r²SCAN+rVV10 predicts that the reaction HfCl4 → HfCl3* + Cl* at a full inhibitor layer of CF3C2H4SH (bound by CF3C2H4SH → C3H4SF3* + ½ H2; 6.1 per nm²) on bare Cu(111) (1.48 nm² cell) (remark: a surface atom is drawn up, over an unknown barrier; an unconfirmed saddle) has a Bader charge of the reacting Cu atom at the transition state of 0.55 e, a Bader charge of the reacting Hf atom at the transition state of 2.51 e and a Bader charge of the reacting Cl atom at the transition state of -0.69 e.